DFT results

GGA-PBEsol run on TiSSe, sheet, +4% uniaxial strain in its plane, at right angles to a shortest lattice vector finished: minimum optical phonon frequency ω_min at the Γ point (imaginary modes negative) = 135.7 cm^-1